compound	case	functional	remark	In 3d core-level binding energy shift relative to the In average in the defect-free film [eV]
amorphous InGaZnO4 (cooled at 3 K/ps)	In atom (with a share of the trapped electrons; neighbours O at 2.10, 2.16 and 2.29 Å; nearest metal Ga at 2.80 Å; 1.72 Å from the defect) at an O vacancy holding one H (charge -1; as H on metal; the missing O was bonded to 1 In, 1 Ga and 1 Zn; nearest metals In at 1.7 Å, Ga at 1.8 Å, Zn at 2.1 Å, Zn at 2.8 Å and Ga at 3.1 Å)	r2SCAN ΔSCF	not checked against measurements; a learned potential made the glass; metals trap two of the electrons, and in HSE06 such forms are almost never as stable as charge +1; without the cell's charged background, about 0.2 eV higher per unit of positive charge	-0.09